## isolated Mo(ads) at step B (triangular microfacet) of Ir(111)
transition-state theory on r2SCAN+rVV10 results
remark: this method missed its lab check on barriers; the adatom is metastable, as it's lower once it enters or rearranges the surface
rate per path of descending the step by a hop (25 °C): 870 s⁻¹
rate per path of descending the step by a hop (100 °C): 75000 s⁻¹

## interstitial H in amorphous In-Ga-Zn-O with an In:Ga:Zn atomic ratio of 3:2:1, simulation cell of 174 atoms, sample ID 4
HSE06 (relaxed in HSE06) + transition-state theory with r2SCAN prefactors results
remark: a learned potential made the glass; the activation energy is too high, to judge by measurements
log10 of the defect's diffusivity in cm²/s (charge +1, at 400 °C): -10.4

## bimolecular gas-phase exchange InCl3 + SiH(CH3)3 → InHCl2 + SiCl(CH3)3
r2SCAN-D4//ωB97X-D3(BJ) results
remark: not checked against measurements
activation enthalpy at 298 K (from separated reactants, singlet path): 39.7 kJ/mol

## O vacancy with one H inside, in amorphous GaSnO (cation ratio Ga:Sn = 1:1), two H–Sn bonds (1.83 Å, 1.87 Å), first O neighbour of H at 2.77 Å, defect in the +1 charge state
r²SCAN results
remark: a learned potential made the glass; this method's wavenumbers just missed their lab check
highest harmonic wavenumber of H: 1720 cm-1
Bader charge of H: -0.42 e

## Si–O bond scission in SiF3-OSiH3, a molecular model of SiO2, via acidic hydrolysis with H3O⁺ in water, 2 added explicit waters, c(etchant) = 1 mol/L, along the associative path
LC-ωPBE-D3(BJ)/SMD//B3LYP-D4 results
remark: this method missed its lab check; in ωB97M-V/SMD it lies below a neighboring minimum, so is no barrier from that side; probably too high, as the hydronium must stay beside the bond
Gibbs energy of the third transition state relative to the separated reactants (Si-O breaks, 25 °C): 67.0 kJ/mol

## amorphous In-Zn oxide (In:Zn = 2:1), O atom (bonded to 2 In and 1 Zn; to 2 In and 2 Zn without the defect; 3.46 Å from the defect) at interstitial H (charge -1; as a hydroxyl; nearest metals Zn at 2.4 Å, In at 2.5 Å, Zn at 2.6 Å, In at 2.8 Å and In at 3.1 Å)
r²SCAN results
remark: not checked against measurements; a learned potential made the glass; metals trap two of the electrons, and in HSE06 such forms are almost never as stable as charge +1; includes a lasting rearrangement of the glass; without the cell's charged background, about 0.2 eV higher per unit of positive charge; with the core hole its sign may differ
initial-state O 1s binding-energy shift (relative to its element's mean in the defect-free film): -0.19 eV
initial-state O 1s binding-energy shift (relative to the same atom without the defect): -0.06 eV

## tetragonal rutile tin(IV) oxide, complex of Nb substituting for Sn and Zn substituting for Sn, charge 0, spin 1/2, about Cs symmetry, nucleus: Sn with 6 O at 2.01 to 2.08 Å, 4.7 Å from the atom with the most spin
PBEsol on HSE06 geometries results
remark: the isotropic part lacks core polarization
isotropic ¹¹⁹Sn hyperfine coupling a: 31.8 MHz
axial ¹¹⁹Sn hyperfine coupling b (A∥ = a + 2b): 0.38 MHz

## ZrN (zirconium(III) nitride) (Fm-3m), constant hydrostatic P = 4 GPa, tension ∥ [111], other σij relaxed, σ and ε referenced to the state under P alone
r²SCAN results
remark: past the first instability in r2SCAN
distance between the Zr-N neighbours that the load stretches most (at 37.5% tensile strain): 2.537 Å
distance between the Zr-N neighbours that the load stretches most (at 40% tensile strain): 2.560 Å
distance between the Zr-N neighbours that the load stretches most (at 42.5% tensile strain): 2.582 Å
distance between the Zr-N neighbours that the load stretches most (at 45% tensile strain): 2.604 Å
distance between the Zr-N neighbours that the load stretches most (at 47.5% tensile strain): 2.623 Å